First-principles data

compound; symmetry; system; functional; remark; result
YTa2NbO6; Cmcm, #63; -; r2SCAN; -; "mass density 8.35 g/cc; decomposition energy (negative if stable) 38 meV atom⁻¹; cohesive energy (E_coh) 7.33 eV/atom"
NaAlSi6O(CN2)4N6; P21, #4; -; PBE0; without LO-TO splitting; highest optical phonon frequency at Γ 2416 cm-1
LaTe3S; P4/nmm, #129; -; r2SCAN+rVV10; -; "majority-minus-minority spin polarisation of the current 0.00 %; vF (rms) 13.50 10⁵ m/s; smallest principal value of the plasma frequency tensor 0.28 eV; ρ × λ 17.2 10⁻¹⁶ Ω m²; ρ × λ (best axis) 11.5 10⁻¹⁶ Ω m²; ħω_p (largest principal component) 7.89 eV"
LiCoGa2; Fm-3m, #225; -; r2SCAN+rVV10; -; "integrated solar absorptance A_sol of an optically flat surface 39 %; luminous transmittance in daylight (10 nm film) 29 %; localized surface plasmon resonance quality factor −ε1/ε2 at 633 nm 0.03; reflectivity at 633 nm 49 %; a* − b* -12"
LiCo3Ni4Si14; Immm, #71; -; r2SCAN; -; "elastic shear modulus 91 GPa; E 233 GPa"
Mg2TiB6; P6/mmm; -; PBEsol with the coupling to phonons; -; Sommerfeld constant γ 6.17 mJ/(mol K²)
MoO3; P31m, #157; -; r2SCAN+rVV10; -; "elastic shear modulus 41 GPa; E 109 GPa"
Ag3TaO4; P4122, #91; -; r2SCANh; -; calculated Eg 2.03 eV
Mg2SiB2; P-6m2, #187; -; r2SCAN; -; net spin moment 0.00 μB per atom
LiMgGa10O16; C2221, #20; -; PBEsol; -; calculated Eg 0.00 eV
LaCu2P2; I4/mmm, #139; -; r2SCAN; -; "elastic shear modulus 44 GPa; E 115 GPa"
Sc4NiIr2; R-3m, #166; -; r2SCAN; -; "mass density 8.07 g/cc; decomposition energy (negative if stable) -8 meV atom⁻¹; DOS at EF 0.51 per eV per atom"
Ti5ZnB4N; Pmmm, #47; -; r2SCAN; -; "ω_log 37.9 meV; λ⟨ω²⟩ (r2SCAN) 747 meV²"
KIrTe2; R-3m, #166; -; r2SCAN; -; mean atomic volume 28.2 Å³/atom
Mo3O6F2; P2/m, #10; -; r2SCAN; -; mean atomic volume 13.7 Å³/atom
ZnBe3Se4; P-43m, #215; temperature: 300; Boltzmann equation in the hybrid HSE06; -; "average lattice thermal conductivity at room temperature from the Boltzmann transport equation (HSE06) 29.30 W m⁻¹ K⁻¹; LTC in the most thermally resistive direction at room temperature from the phonon Boltzmann equation at the HSE06 level 29.30 W m⁻¹ K⁻¹; max/min LTC anisotropy at room temperature (DFT-HSE06 + BTE) 1.00; mean relative phonon linewidth at room temperature (BTE, HSE06) 0.45 %; fractional contribution of the wave-like channel to κph at room temperature (BTE, HSE06 force constants) 0.63 %"